Calculated properties

| crystal | space group | case | method | remark | result |
|---|---|---|---|---|---|
| BaPd<sub>2</sub>Zn<sub>2</sub> | Fmmm, orthorhombic | - | r²SCAN | - | electronic density of states near the Fermi level (within about 0.4 eV) 0.345 states/eV per atom; maximum zone-centre phonon frequency ω<sub>max</sub> of the modelled cell 176.8 cm^-1 |
| Au<sub>2</sub>HfCl<sub>2</sub>Br<sub>4</sub> | C2/m, monoclinic | - | r²SCAN | - | enthalpy of formation -1.05 eV/atom |
| Cu2CaSnSSe3 | Cm | - | r²SCAN+rVV10 | - | harmonic average of the effective mass of holes over crystal directions 0.732 mₑ |
| Ag<sub>4</sub>TiS<sub>4</sub> | I-42m, tetragonal | - | r²SCAN | without LO-TO splitting | ω<sub>max</sub>(Γ) 394 cm^-1 |
| GaB<sub>3</sub>N<sub>4</sub> | P-43m, cubic | - | r²SCAN+D3(BJ) | - | electron effective mass m* 0.50 mₑ |
| Zr2Pt2GaSb | I-42d | at 4 GPa | r²SCAN | - | calculated bandgap 1.25 eV |
| AgIrS2 | R-3m | on the lattice of NaIrS2 | CAM-B3LYP | - | calculated bandgap 4.22 eV |
| TaNbPt<sub>2</sub>Pd<sub>8</sub> | C2/m, monoclinic | uniaxial strain ∥ [100]: +4.5%, transverse dimensions constant | PBEsol | without LO-TO splitting | ω<sub>max</sub>(Γ) 196 cm^-1 |